Computed values

[HISS] Au₃Pt (space group P6̄m2, #187), palladium-for-platinum substitution (PdPt), 1 out of 9 (remark: doubtful): electronic density of states near the Fermi level (within about 0.4 eV) = 0.330 states/eV per atom
[HSE06] Ti₃Al₄C₆ (space group R3̄m, #166), hafnium-for-titanium substitution (HfTi) (site 2 of 2), 1 out of 12: substitution energy = -0.21 eV